Simulation summary

[learned potential, on a structure that it relaxed and DFT didn't] (001)-oriented BaCaNi surface (space group P2₁/m, no. 11): adsorption energy of CO predicted by a machine-learned interatomic potential on its own optimized structure, with no DFT optimization = -0.83 eV